Calculated properties

- orthorhombic IrCu3 (Cmmm): PET-OMat-S (machine-learned potential) lowest ω_opt(Γ) (< 0 if imaginary) -72.60 cm^-1
- cubic CsPbBr3, +1.5% uniaxial strain along [110]: PET-OMAD-S (machine-learned potential) lowest ω_opt(Γ) (< 0 if imaginary) -26.15 cm^-1
- PbCdTe2 (P3m1): PET-OMat-S (machine-learned potential) lowest ω_opt(Γ) (< 0 if imaginary) 16.91 cm^-1
- LiFe2ZnAs2 (P4mm), -1% uniaxial strain along [001]: MACE-MPA-0 (machine-learned potential) lowest ω_opt(Γ) (< 0 if imaginary) 100.7 cm^-1
- cubic Na3Bi (Fm-3m): r²SCAN lowest ω_opt(Γ) (< 0 if imaginary) 77.82 cm^-1
- cubic ZrNF (F-43m): PBEsol lowest ω_opt(Γ) (< 0 if imaginary) 258.7 cm^-1, direction-averaged optical dielectric constant 6.832, directionally averaged long-wavelength refractive index 2.614, ne − no 0.000
- rhombohedral LuInGa2O6 (R3): MACE-MPA-0 (machine-learned potential) lowest ω_opt(Γ) (< 0 if imaginary) 122.8 cm^-1
- tetragonal YSc2InN4 (I4/mmm), +1.5% uniaxial strain along [100]: PBEsol lowest ω_opt(Γ) (< 0 if imaginary) 91.79 cm^-1
- orthorhombic ordered Si0.5Ge0.25Sn0.25 (Pmm2), +3% biaxial strain in the (001) plane: PBEsol lowest ω_opt(Γ) (< 0 if imaginary) 79.44 cm^-1
- InBN2 (P-6m2): PET-OMAD-S (machine-learned potential) lowest ω_opt(Γ) (< 0 if imaginary) -689.5 cm^-1
- trigonal Ta3VC2N2 (P3m1): PET-OMAD-S (machine-learned potential) lowest ω_opt(Γ) (< 0 if imaginary) 85.99 cm^-1
- CdGa2SnO6 (P-6m2): SevenNet-l3i5 (machine-learned potential) lowest ω_opt(Γ) (< 0 if imaginary) -186.4 cm^-1
- orthorhombic ordered Si0.5Sn0.5 (Pmma), -1.2% biaxial strain in the (100) plane: GFN1-xTB (tight binding) lowest ω_opt(Γ) (< 0 if imaginary) -29.68 cm^-1
- ReSSe, sheet: LDA lowest ω_opt(Γ) (< 0 if imaginary) 146.3 cm^-1
- zinc-blende InP (F-43m), +2.4% uniaxial strain along [001]: GFN1-xTB (tight binding) lowest ω_opt(Γ) (< 0 if imaginary) 328.5 cm^-1
- ZrPdSn (F-43m): r²SCAN lowest ω_opt(Γ) (< 0 if imaginary) 173.3 cm^-1